First-principles data

Within HSE03, ordered Hg₀.₅Zn₀.₅S (P3m1, No. 156) is found to have a theoretical lowest direct band-gap energy E_dir of 1.177 eV.